DFT results

Calculations on Cu2WSe4 in I-42m, no. 121 with DFT-HSE06 yield a calculated Eg^dir of 2.17 eV. With DFT-HSE06, we obtain for CsMgF3 in P63/mmc a calculated Eg^dir of 8.97 eV. With DFT-HSE06, we obtain for ordered K0.5Na0.5TaO3 in R3, no. 146 a calculated Eg^dir of 3.76 eV. Calculations on NaAgI2 in P3m1, no. 156 with DFT-HSE06 yield a calculated Eg^dir of 3.08 eV. Calculations on Ba2UN2S2 in I4/mmm, no. 139 with DFT-HSE06 yield a calculated Eg^dir of 1.29 eV. With DFT-HSE06, we obtain for Na2C2O4 in Fddd, no. 70 a calculated Eg^dir of 6.47 eV. With DFT-HSE06, we obtain for NiCr2Se2S2 in C2/m, no. 12 a calculated Eg^dir of 1.63 eV. Calculations on HAsO2 in P2_1, no. 4 with DFT-HSE06 yield a calculated Eg^dir of 5.36 eV.